First-principles data

DFT (PBE) run on cubic Ag3 C1 Mg1 [#221] finished: ρ = 7.258 g/cm³, mean distance to the closest neighbouring atom = 2.356 Å, lattice parameter along the a axis = 4.351 Å, average distance from the Ag site to its 2 nearest neighbors = 2.175 Å
DFT (PBE) run on CdZnP4 [F222] finished: ρ = 4.002 g/cm³, mean distance to the closest neighbouring atom = 2.325 Å, lattice parameter along the a axis = 4.359 Å, lattice parameter b = 10.39 Å, lattice constant c = 11.06 Å, average distance from the P site to its 4 nearest neighbors = 2.388 Å
DFT-LDA run on trigonal ordered MgS0.875Se0.125 [#156] finished: ρ = 2.322 g/cm³, mean distance to the closest neighbouring atom = 2.427 Å, lattice parameter along the a axis = 3.983 Å, lattice constant c = 25.91 Å, average distance from the Mg site to its 4 nearest neighbors = 2.436 Å
DFT (PBE) run on trigonal C1 N1 Ta1 Ti1 [#156] finished: ρ = 9.663 g/cm³, mean distance to the closest neighbouring atom = 2.212 Å, lattice parameter along the a axis = 3.061 Å, lattice constant c = 5.395 Å, average distance from the Ti site to its 6 nearest neighbors = 2.207 Å
DFT (PBEsol) run on rhombohedral Hf1 O4 Sn1 [#166] finished: ρ = 9.272 g/cm³, mean distance to the closest neighbouring atom = 2.171 Å, lattice parameter along the a axis = 3.518 Å, lattice constant c = 18.11 Å, average distance from the Sn site to its 8 nearest neighbors = 2.198 Å
DFT (PBEsol) run on monoclinic Co1 Ir3 Si4 [#6] finished: ρ = 11.64 g/cm³, mean distance to the closest neighbouring atom = 2.356 Å, lattice parameter along the a axis = 5.489 Å, lattice parameter b = 3.101 Å, lattice constant c = 6.271 Å, cell angle beta (conventional cell) = 90.48 °
DFT (PBE) run on rhombohedral Ag1 S3 Ta1 [#161] finished: ρ = 6.187 g/cm³, mean distance to the closest neighbouring atom = 2.364 Å, lattice parameter along the a axis = 6.449 Å, lattice constant c = 17.21 Å, average distance from the Ag site to its 6 nearest neighbors = 2.782 Å; vs measured: Ag1 S3 Ta1 (phase not stated): density = 6.82 g/cm³ (orthorhombic, layered)
r2SCAN meta-GGA run on tetragonal tungsten triselenide (WSe3) [#130] finished: ρ = 5.806 g/cm³, mean distance to the closest neighbouring atom = 2.350 Å, lattice parameter along the a axis = 6.193 Å, lattice constant c = 12.55 Å, first-shell ⟨d⟩ at the Se site = 2.416 Å
DFT (PBE) run on cubic Ag2 Cu1 Sn1 [#225] finished: ρ = 9.124 g/cm³, mean distance to the closest neighbouring atom = 2.865 Å, lattice parameter along the a axis = 6.617 Å, average distance from the Cu site to its 8 nearest neighbors = 2.865 Å
DFT-LDA run on orthorhombic O4 Ru1 V1 [#65] finished: ρ = 6.178 g/cm³, mean distance to the closest neighbouring atom = 1.887 Å, lattice parameter along the a axis = 6.469 Å, lattice parameter b = 6.569 Å, lattice constant c = 2.733 Å, average distance from the V site to its 6 nearest neighbors = 1.879 Å
rev-vdW-DF2 run on SnGeS2 [P1] finished: ρ = 4.657 g/cm³, mean distance to the closest neighbouring atom = 2.514 Å, lattice parameter along the a axis = 5.786 Å, lattice parameter b = 5.794 Å, lattice constant c = 10.94 Å
PBE+D3(BJ) run on WZrSSe3 [P3m1] finished: ρ = 7.086 g/cm³, mean distance to the closest neighbouring atom = 2.572 Å, lattice parameter along the a axis = 3.420 Å, lattice constant c = 12.59 Å, average distance from the Zr site to its 6 nearest neighbors = 2.648 Å